At the HSE06 level, N replacing Se (N_Se) in Cu2BaGeSe4 (space group No. 152) (6c position, (x, y, z) = (0.11, 0.77, 0.5)) shows a (0/-) charge transition level above the VBM of 0.32 eV and a (0/-) charge transition level below the CBM of 1.35 eV.
At the r2SCAN level, a La–Zr defect pair (La_Hf–Zr_Hf) in ferroelectric orthorhombic HfO2 (remark: the host may rearrange around La_Hf–Zr_Hf(+1); the host may rearrange around La_Hf–Zr_Hf(+2)) shows a (2+/+) charge transition level above the VBM of -0.23 eV.